Compound  Space group  Functional  Second-order elastic constant C11 [GPa]  Second-order elastic constant C12 [GPa]  Second-order elastic constant C13 [GPa]  Second-order elastic constant C33 [GPa]  Second-order elastic constant C44 [GPa]  Second-order elastic constant C66 [GPa]
tetragonal LaCuNb2O7Cl  P4/mmm  r2SCAN  270  43.1  130  308  33.7  52.2